Q: What does CCSD(T)//ωB97X-D3(BJ) give for the gas-phase dissociative ionization e⁻ + PH2(NHtBu) → PH2⁺ + NHtBu + 2 e⁻ (remark: not checked against measurements)?
A: The thermodynamic threshold (T = 0 K) is 12.83 eV.

Task: estimate the CCSD(T)//ωB97X-D3(BJ) result for the gas-phase DEA reaction TaO2Cl + e⁻ → TaOCl + O⁻ (remark: not checked against measurements; a ground state's spin is unsure; lacks the spin-orbit correction).
Answer: thermodynamic threshold (T = 0 K) 5.61 eV

Task: estimate the CCSD(T)//ωB97X-D3(BJ) result for the gas-phase ion-pair formation e⁻ + HfCpMe → HfCp⁺ + CH3⁻ + e⁻ (remark: not checked against measurements; a ground state's spin is unsure).
Answer: thermodynamic threshold (T = 0 K) 9.06 eV

Task: estimate the r2SCAN-D4//ωB97X-D3(BJ) result for the gas-phase ion-pair formation e⁻ + AlMe2(NEt2) → AlMe2⁻ + NEt2⁺ (rearranged) + e⁻ (remark: not checked against measurements).
Answer: thermodynamic threshold (T = 0 K) 8.26 eV

Q: What does ωB97M-V//ωB97X-D3(BJ) give for the gas-phase dissociative ionization e⁻ + InMe2(GeH3) → InMe2⁺ + GeH3 + 2 e⁻ (remark: not checked against measurements)?
A: The thermodynamic threshold (T = 0 K) is 8.43 eV.

Q: What does B2GP-PLYP-D3(BJ)//ωB97X-D3(BJ) give for the gas-phase dissociative electron attachment e⁻ + SiH2(OMe) → SiH(OMe) + H⁻ (remark: not checked against measurements)?
A: The thermodynamic threshold (T = 0 K) is 1.80 eV.

Task: estimate the PBE0-D3(BJ)//ωB97X-D3(BJ) result for the gas-phase reaction e + RuI(CO)2 → CO⁺ + RuI(CO) + 2e (remark: not checked against measurements; a ground state's spin is unsure).
Answer: thermodynamic threshold (T = 0 K) 16.24 eV

Task: estimate the CCSD(T)//ωB97X-D3(BJ) result for the gas-phase electron–SiH2FCl collision process yielding the SiH2Cl⁺ fragment ion, a neutral F atom and 2 free electrons (remark: not checked against measurements).
Answer: thermodynamic threshold (T = 0 K) 14.48 eV

Q: What does r2SCAN-D4//ωB97X-D3(BJ) give for the gas-phase dissociative electron attachment e⁻ + AlHI → AlI + H⁻ (remark: not checked against measurements)?
A: The thermodynamic threshold (T = 0 K) is 1.12 eV.

Q: What does ωB97M-V//ωB97X-D3(BJ) give for the electron-impact fragmentation of ZrCl3(OCH2CF3) gas into a rearranged ZrCl2(OCH2CF3)⁺ cation and the atomic anion Cl⁻ (remark: not checked against measurements)?
A: The thermodynamic threshold (T = 0 K) is 8.21 eV.

Q: What does B2GP-PLYP-D3(BJ)//ωB97X-D3(BJ) give for F⁺ fragment ion production via e⁻ + YF3 → YF2 + F⁺ + 2e⁻ in the gas phase (remark: not checked against measurements)?
A: The thermodynamic threshold (T = 0 K) is 24.00 eV.

Q: What does PBE0-D3(BJ)//ωB97X-D3(BJ) give for the gas-phase dissociative electron attachment e⁻ + SnMe(NH2)2 → SnMe(NH2)⁻ + NH2 (remark: not checked against measurements)?
A: The thermodynamic threshold (T = 0 K) is 1.24 eV.

Q: What does ωB97M-V//ωB97X-D3(BJ) give for dissociative electron attachment to gas-phase ClO3 yielding ClO2⁻ + O (remark: not checked against measurements)?
A: The thermodynamic threshold (T = 0 K) is -0.61 eV.

Task: estimate the CCSD(T)//ωB97X-D3(BJ) result for the gas-phase dissociative electron attachment e⁻ + NiPr2 → (CH3)2CHNC(CH3)2 + H⁻ (parent molecule: diisopropylaminyl radical) (remark: not checked against measurements).
Answer: thermodynamic threshold (T = 0 K) 0.46 eV

Task: estimate the CCSD(T)//ωB97X-D3(BJ) result for dissociative electron attachment to gas-phase AlHBr2 yielding AlBr2⁻ + H (remark: not checked against measurements).
Answer: thermodynamic threshold (T = 0 K) 1.02 eV

Q: What does PBE0-D3(BJ)//ωB97X-D3(BJ) give for the gas-phase dissociative ionization e⁻ + OsH4 → OsH3⁺ + H + 2 e⁻ (remark: not checked against measurements)?
A: The thermodynamic threshold (T = 0 K) is 11.30 eV.